Computed values

r2SCAN+rVV10 predicts that a surface Al atom (bonded to 5 O; 1.5 Å below the adsorbate-free surface's top heavy atom) beside intact adsorbed hexafluoroacetylacetone (enol) on bare α-Al2O3 (0001) substrate (0.73 nm⁻² coverage) (remark: at best metastable, as a reacted form is lower; a bond of the surface opens) has a shortest Al–O bond length of 1.81 Å and a longest Al–O bond length of 1.88 Å.